DFT results

Task: estimate the r²SCAN ΔSCF result for a metal with a share of the trapped electrons at an O vacancy (charge 0) in amorphous In-Ga oxide (In:Ga = 3:1) (remark: not checked against measurements; a learned potential made the glass; most sites may ionize in a larger cell; some sites aren't minima in HSE06; some sites include a lasting rearrangement of the glass).
Answer: site-averaged In 3d CLS (36 In sites, site BE minus mean In BE in the defect-free film) -0.33 eV, In 3d CLS (min. of 36 In sites, site BE minus average In BE in the defect-free film) -0.65 eV, maximum ΔEB(In 3d) over 36 In-occupied sites, referenced to the mean for In in the defect-free film 0.16 eV, dispersion (1 s.d.) of indium 3d core-level shifts among the 36 such sites occupied by indium 0.19 eV, In 3d BE shift vs. the defect-free film's In mean (average of the 5 sites with 3 O as bonded neighbors) -0.28 eV and In 3d BE shift vs. the defect-free film's In mean (average of the 17 sites with 4 O as bonded neighbors) -0.35 eV

Task: estimate the r²SCAN ΔSCF result for an In atom (neighbours O at 2.04, 2.11, 2.16, 2.16, 2.25 and 2.36 Å; nearest metal In at 3.29 Å; 2.29 Å from the defect) at interstitial H (charge +1; as a hydroxyl; nearest metals In at 2.3 Å, In at 2.5 Å, In at 2.8 Å, In at 2.8 Å and In at 2.8 Å) in amorphous oxide of In and Ga in the atomic ratio 2:1 (remark: not checked against measurements; a learned potential made the glass; without the cell's charged background, about 0.2 eV higher per unit of positive charge).
Answer: XPS chemical shift ΔEb of the In 3d level relative to its mean in the defect-free film -0.16 eV

Q: What does LAK ΔSCF on r²SCAN geometries give for an In atom (neighbours O at 2.06, 2.17, 2.17, 2.22 and 2.23 Å; H at 1.92 Å; nearest metal In at 2.97 Å; 1.92 Å from the defect) at interstitial H (charge -1; as H on metal; nearest metals In at 1.9 Å, In at 2.0 Å, In at 2.2 Å, In at 3.0 Å and Zn at 3.3 Å) in amorphous oxide of In and Zn in the atomic ratio 2:1 (remark: not checked against measurements; a learned potential made the glass; usually not the lowest form at this charge; includes a lasting rearrangement of the glass; without the cell's charged background, about 0.2 eV higher per unit of positive charge)?
A: The XPS chemical shift ΔEb of the In 3d level relative to its mean in the defect-free film is -0.07 eV.

Q: What does LAK ΔSCF on r²SCAN geometries give for an In atom (with a share of the trapped electrons; neighbours O at 2.10, 2.15, 2.18 and 2.58 Å; nearest metal Zn at 2.65 Å; 4.13 Å from the defect) at interstitial H (charge -1; as a hydroxyl; nearest metals Zn at 2.5 Å, Zn at 2.6 Å, Ga at 2.6 Å, Zn at 2.7 Å and Zn at 3.0 Å) in amorphous In-Ga-Zn oxide (In:Ga:Zn = 5:1:6) (remark: not checked against measurements; a learned potential made the glass; it may ionize in a larger cell; metals trap two of the electrons, and in HSE06 such forms are almost never as stable as charge +1; includes a lasting rearrangement of the glass; without the cell's charged background, about 0.2 eV higher per unit of positive charge)?
A: The XPS chemical shift ΔEb of the In 3d level relative to its mean in the defect-free film is -0.24 eV.

Task: estimate the r²SCAN ΔSCF result for the metal atom (of those within 4 Å) whose 1s level changes most at interstitial H (charge +1) in amorphous In-Ga oxide (In:Ga = 1:2) (remark: not checked against measurements; a learned potential made the glass; without the cell's charged background, about 0.2 eV higher per unit of positive charge; some sites aren't minima in HSE06; some sites include a lasting rearrangement of the glass).
Answer: site-averaged In 3d CLS (11 In sites, site BE minus mean In BE in the defect-free film) 0.11 eV, In 3d CLS (min. of 11 In sites, site BE minus average In BE in the defect-free film) -0.22 eV, maximum ΔEB(In 3d) over 11 In-occupied sites, referenced to the mean for In in the defect-free film 0.55 eV, In 3d BE shift vs. the defect-free film's In mean (average of the 3 sites with 5 O as bonded neighbors) 0.24 eV and In 3d BE shift vs. the defect-free film's In mean (average of the 7 sites with 6 O as bonded neighbors) 0.01 eV

Task: estimate the LAK ΔSCF on r²SCAN geometries result for an In atom (with a share of the trapped electrons; neighbours O at 2.12, 2.18, 2.30 and 2.52 Å; nearest metal Zn at 3.11 Å; 3.77 Å from the defect) at interstitial H (charge -1; as a hydroxyl; nearest metals Zn at 2.5 Å, Zn at 2.8 Å, In at 2.8 Å, In at 2.8 Å and Zn at 2.8 Å) in amorphous InGaZnO_x (In/Ga/Zn molar ratio 5/1/3) (remark: not checked against measurements; a learned potential made the glass; it may ionize in a larger cell; metals trap two of the electrons, and in HSE06 such forms are almost never as stable as charge +1; includes a lasting rearrangement of the glass; without the cell's charged background, about 0.2 eV higher per unit of positive charge).
Answer: XPS chemical shift ΔEb of the In 3d level relative to its mean in the defect-free film -0.95 eV

Task: estimate the LAK ΔSCF on r²SCAN geometries result for an In atom (with a share of the trapped electrons; neighbours O at 2.18, 2.48 and 2.50 Å; nearest metal Zn at 3.24 Å; 2.26 Å from the defect) at an O vacancy holding two H (charge 0; as one H on metal and a hydroxyl; the missing O was bonded to 3 In; nearest metals In at 2.0 Å, In at 2.2 Å, In at 2.3 Å, Zn at 3.0 Å and In at 3.2 Å) in glassy InGaZnO4 (remark: not checked against measurements; a learned potential made the glass; includes a lasting rearrangement of the glass).
Answer: XPS chemical shift ΔEb of the In 3d level relative to its mean in the defect-free film -0.43 eV

Task: estimate the r²SCAN ΔSCF result for an In atom (neighbours O at 2.08, 2.09, 2.17, 2.20, 2.25 and 2.42 Å; nearest metal In at 3.07 Å; 2.6 Å from the defect) at interstitial H (charge +1; as a hydroxyl; nearest metals In at 2.5 Å, In at 2.6 Å, In at 2.7 Å, In at 2.8 Å and In at 2.9 Å) in glassy In2O3 (remark: not checked against measurements; a learned potential made the glass; without the cell's charged background, about 0.2 eV higher per unit of positive charge).
Answer: XPS chemical shift ΔEb of the In 3d level relative to its mean in the defect-free film 0.26 eV

Task: estimate the HSE06 ΔSCF on r²SCAN geometries result for an In atom (neighbours O at 2.05, 2.13, 2.14, 2.17 and 2.26 Å; nearest metal Zn at 3.18 Å; 2.47 Å from the defect) at interstitial H (charge +1; as a hydroxyl; nearest metals In at 2.5 Å, In at 2.5 Å, In at 2.6 Å, In at 2.7 Å and In at 3.5 Å) in amorphous oxide of In and Zn in the atomic ratio 1:2 (remark: not checked against measurements; a learned potential made the glass; includes a lasting rearrangement of the glass; without the cell's charged background, about 0.2 eV higher per unit of positive charge).
Answer: XPS chemical shift ΔEb of the In 3d level relative to its mean in the defect-free film 0.23 eV

Q: What does r²SCAN ΔSCF give for the nearest metal to an H on metal at interstitial H (charge -1) in amorphous InGaZnO_x (In/Ga/Zn molar ratio 1/3/2) (remark: not checked against measurements; a learned potential made the glass; without the cell's charged background, about 0.2 eV higher per unit of positive charge; some sites include a lasting rearrangement of the glass; most sites probably have a lower form)?
A: The In 3d CLS (min. of 5 In sites, site BE minus average In BE in the defect-free film) is -0.56 eV and the maximum ΔEB(In 3d) over 5 In-occupied sites, referenced to the mean for In in the defect-free film is 0.19 eV.

Q: What does LAK ΔSCF on r²SCAN geometries give for an In atom (with a share of the trapped electrons; neighbours O at 2.09, 2.14, 2.15 and 2.20 Å; nearest metal In at 2.77 Å; 5.42 Å from the defect) at interstitial H (charge -1; as a hydroxyl; nearest metals Ga at 2.5 Å, Ga at 2.5 Å, In at 2.6 Å, In at 2.7 Å and In at 2.8 Å) in amorphous In-Ga-Zn oxide (In:Ga:Zn = 4:1:1) (remark: not checked against measurements; a learned potential made the glass; the structure isn't a minimum in HSE06; metals trap two of the electrons, and in HSE06 such forms are almost never as stable as charge +1; without the cell's charged background, about 0.2 eV higher per unit of positive charge)?
A: The XPS chemical shift ΔEb of the In 3d level relative to its mean in the defect-free film is -0.29 eV.